Simulation summary

| compound | symmetry | case | functional | remark | vertical photoionization energy for electron emission from charge state -1 [eV] |
|---|---|---|---|---|---|
| cubic Y2O3 | Ia-3 | Bi on Y's site, on the Y site with 6 O neighbours at a mean 2.28 Å, net spin 0 μB at charge 0 and 1 μB at charge -1 | HSE06 hybrid DFT | one charge is never the lowest (negative U); such energies were too low in their lab check | 2.23 |